Calculations on TlMgF3 (Fd-3m) with r2SCAN+rVV10 yield a magnetization M of 0.00 μ_B/atom.
With r²SCAN, we obtain for Cu2GaBi2 (I4/mmm) a magnetization M of 0.00 μ_B/atom.
Calculations on Sc$_2$Te$_3$ (scandium(III) telluride) (R$\bar{3}$m) with r2SCAN+rVV10 yield a magnetization M of 0.00 μ_B/atom.
Calculations on AgMg$_6$AlSn$_8$(BO$_3$)$_{16}$ (R$\bar{3}$) with r²SCAN yield a magnetization M of 0.00 μ_B/atom.
Calculations on PtZrSbS$_4$Br$_3$ (P$\bar{1}$) with r2SCAN+rVV10 yield a magnetization M of 0.00 μ_B/atom.
Calculations on ordered Zr$_{0.5}$Ti$_{0.5}$Ge (Pmn2$_1$) with r2SCAN+rVV10 yield a magnetization M of 0.00 μ_B/atom.
Calculations on Ca$_4$Al$_2$Sb$_2$Se$_3$ (R$\bar{3}$m) with r²SCAN yield a magnetization M of 0.00 μ_B/atom.
With r²SCAN, we obtain for Ti$_3$PtAu$_2$BN$_2$ (P$\bar{3}$m1) a magnetization M of 0.00 μ_B/atom.
Calculations on PbSbF$_7$ (P$\bar{1}$) with r²SCAN yield a magnetization M of 0.00 μ_B/atom.
Calculations on Pd$_5$GeTe$_2$ (I4/mmm) with r²SCAN yield a magnetization M of 0.00 μ_B/atom.
With r²SCAN, we obtain for Ac$_4$Mg$_7$Ge$_6$ (C2/m) a magnetization M of 0.06 μ_B/atom.
With PBE0, we obtain for CuInS$_2$ (copper indium sulfide) (C222) a magnetization M of 0.00 μ_B/atom.
Calculations on Ba$_2$HfTaO$_6$ (Fm$\bar{3}$m) with r²SCAN yield a magnetization M of 0.00 μ_B/atom.
With r²SCAN, we obtain for Ag$_4$HgCdGe$_2$S$_8$ (P$\bar{4}$) a magnetization M of 0.00 μ_B/atom.
With r²SCAN, we obtain for Cu$_3$AsTe$_4$ (I$\bar{4}$2m) a magnetization M of 0.00 μ_B/atom.
With r²SCAN, we obtain for BeP$_2$ (beryllium diphosphide) (C2/c) a magnetization M of 0.00 μ_B/atom.
Calculations on AuGe$_7$V$_{16}$O$_{48}$ (P1) with r2SCAN+U (remark: the magnetic order is undecided) yield a magnetization M of 0.21 μ_B/atom.
With r²SCAN, we obtain for Zr6Ge2Si (P-62m) a magnetization M of 0.00 μ_B/atom.
With r²SCAN, we obtain for Co$_{10}$Pt$_{20}$BP$_4$ (P4/m) a magnetization M of 0.70 μ_B/atom.
With r2SCAN+rVV10, we obtain for Zr$_3$Te$_4$ (P6$_3$/m) a magnetization M of 0.00 μ_B/atom.
Calculations on MgHf$_3$O (Pm$\bar{3}$m) with r2SCAN+rVV10 yield a magnetization M of 0.00 μ_B/atom.
With r²SCAN, we obtain for SrCe$_2$O$_4$ (Cc) (remark: the magnetic order is undecided) a magnetization M of 0.29 μ_B/atom.
Calculations on Cs$_6$Cu$_{12}$ScTi$_2$Mo$_2$ReTe$_8$Se$_{12}$S$_4$ (C2) with r²SCAN yield a magnetization M of 0.00 μ_B/atom.
Calculations on K$_2$AgBi (Cmcm) with r2SCAN+rVV10 yield a magnetization M of 0.00 μ_B/atom.